Calculated properties

crystal; symmetry; theory; remark; result
SrCaPBr; P4/mmm, tetragonal; PBE; doubtful; "Hill shear modulus 24.77 GPa; Young's modulus (Voigt–Reuss–Hill average) 61.81 GPa; C11 68.03 GPa; C12 35.04 GPa; C13 10.64 GPa; C33 121.5 GPa"
Pd3PtGeSi3; Pm; PET-OMat-S (machine-learned potential); -; "Hill shear modulus 55.43 GPa; Young's modulus (Voigt–Reuss–Hill average) 147.2 GPa; highest Γ-point phonon frequency of the simulation cell 369.0 cm-1; formation energy referenced to the Pm phases of Pt4GeSi3 and Pd4GeSi3 -6.703 meV per atom"
ordered WSi0.5Ge1.5; Amm2, orthorhombic; PET-MAD-S 1.6 (machine-learned potential); -; "Hill shear modulus 145.2 GPa; Young's modulus (Voigt–Reuss–Hill average) 344.2 GPa"
ordered AgAl0.5In0.5Cl4; P-1, triclinic; PBE+D3(BJ); -; "Hill shear modulus 8.62 GPa; Young's modulus (Voigt–Reuss–Hill average) 22.56 GPa; highest Γ-point phonon frequency of the simulation cell 394.8 cm-1; formation energy referenced to the C2/m phases of AgAlCl4 and AgInCl4 1.629 meV per atom; Poisson's ratio (Voigt–Reuss–Hill average) 0.308"